DFT results

Q: What does r2SCAN+rVV10 give for the neutral W vacancy (site 3 of 3) in monoclinic W3VS5Se3 in Pm, No. 6 (24 atoms/cell)?
A: The N(E) within ~0.4 eV of E_F is 0.366 states/eV per atom.

Q: What does DFT (PBEsol) give for Ba2SnSb2 in C2/m?
A: The unit-cell edge length a is 8.582 angstrom, the unit-cell parameter b is 10.11 angstrom, the c-axis length is 4.815 angstrom, the crystal density is 6.117 g/cc, the mean distance to the closest neighbouring atom is 3.238 angstrom and the mean bond length at the Ba site for 8-fold coordination is 3.608 angstrom.